We ran MACE-MPA-0+D3(BJ) (machine-learned potential) on InGa3Al4N2P6 (Cm) (+2.4% shear strain between [100] and [010]) and found that its energy difference ΔE with respect to the unstrained lattice is 1.014 meV/atom and its shear stress τ is 0.728 GPa.